Computed values

Compound	Symmetry	System	Theory	Remark	Result	lab value
CSc$_5$Se$_4$	I4/m, #87	$\mathrm{C_{i}}$[0] defect, 30-atom supercell, referenced to the pure elements	r2SCAN	-	formation energy -0.8 eV	-
Au$_3$Pd	P6$_3$/mmc, #194	-	r2SCAN	-	lattice parameter a 5.699 Å; c lattice constant 4.795 Å	-
Au$_2$PdSb$_2$Sn$_2$	C2/m, #12	-	PBEsol+DMFT	-	largest lasting magnetic moment of any d shell in the paramagnetic regime 0.009 Bohr magnetons; largest unscreened (instantaneous) d-shell local moment 0.710 Bohr magnetons; mass enhancement factor 1.003	-
Ir$_2$La$_2$Ni	C2/m, #12	$\mathrm{Ag_{Ir}}$ defect, 1 of 12 replaced	r2SCAN	-	substitution energy 1.2 eV	-
MgPd$_4$Zn$_3$	P4/mmm, #123	$\mathrm{Pd_{Mg}}$[0] defect, supercell of 32 atoms	HSE12s	-	density of states within about 0.4 eV of the Fermi energy 0.192 states/eV per atom	-
Ag$_2$InSSe$_2$	Cc, #9	(010) facet, 18.7 Å thick	r²SCAN+D3(BJ)-ATM	-	computed band gap E$_g$ 0.0 eV	-
BrLuS	Pmmn, #59	$\mathrm{V_{S}}$[0] defect, 24-atom supercell, referenced to the pure elements	PBEsol	doubtful: it includes the strain energy of another functional's geometry	formation energy 4.9 eV	-
V	Im-3m, #229	(11-20) facet, 10.7 Å thick	PET-OMat-S (machine-learned potential)	-	surface energy σ 2.4 J/m^2	V (bcc, Im-3m): mean surface energy 2.5 J/m²